HSE06@PBE run on SnHfS₄ [Cm] finished: calculated band gap = 0.91 eV